| Formula | Space group | experimental value | Functional | Formation energy [eV per atom] |
|---|---|---|---|---|
| magnesium selenide | P4_2/mnm, No. 136 | MgSe (NaCl type (B1), Fm-3m): formation enthalpy -272 kJ/mol, or -1.41 eV/atom (298 K) | r2SCAN | -1.44 |
| AgZnAlO3 | P3, No. 143 | - | r2SCAN | -1.97 |
| Mg4InPSe4 | I4/mmm, No. 139 | - | r2SCAN+rVV10 | -1.04 |
| WRuIr2Pt | C2/m, No. 12 | - | r2SCAN | -0.28 |
| GeRu2O6 | P-42_1m, No. 113 | - | r2SCAN | -1.39 |
| zirconyl oxalate | P4/nmm, No. 129 | - | r2SCAN+rVV10 | -1.89 |
| Y2AgCuO4 | Amm2, No. 38 | - | r2SCAN | -2.54 |
| ZnWSiN4 | Pc | - | r2SCAN | -0.61 |
| HfTi4Cu8Al3 | Pm-3m, No. 221 | - | PBEsol | -0.22 |
| V2MoO5 | P-1, No. 2 | - | r2SCAN+U | -2.33 |
| VTeS | C2/m, No. 12 | - | r2SCAN+rVV10 | -0.81 |
| ZnGa2TiO6 | Cm, No. 8 | - | r2SCAN | -2.37 |
| Y4CoPd3Sb4 | P-43m, No. 215 | - | r2SCAN+rVV10 | -1.09 |
| nickel metaphosphate | C2/c, No. 15 | - | r2SCAN+U | -2.22 |
| CsRb2In6 | Imma, No. 74 | - | r2SCAN | -0.22 |
| FeAl2VO6 | R3, No. 146 | - | r2SCAN+U | -2.72 |
| BaZnTi2N4 | P-62c | - | r2SCAN | -1.28 |
| Sn2O | P4_2/mcm, No. 132 | - | r2SCAN+rVV10 | -0.77 |
| Ge3Si | R-3m, No. 166 | - | r2SCAN | 0.17 |
| NaSr6Ni3O12 | R32, No. 155 | - | r2SCAN+U | -2.19 |
| Bi3S5 | C2/m | - | r2SCAN+rVV10 | -0.39 |
| Li2Bi4Se7 | R-3m | - | r2SCAN+rVV10 | -0.62 |
| HgBeO2 | P2_1, No. 4 | - | r2SCAN+rVV10 | -1.61 |
| La8Fe4Ti4GeAsP2N12 | Pm, No. 6 | - | r2SCAN | -1.47 |